Formula; Symmetry; Method; Result
brackebuschite (Pb2MnV2O8(OH)); -; r2SCAN+U; bulk elastic modulus 70 GPa
rhombohedral Mg2Pt3Sn2; R3m; r2SCAN; "imaginary part of the interband dielectric function at 3 eV 10; imaginary part of the interband dielectric function at 5 eV 6.7"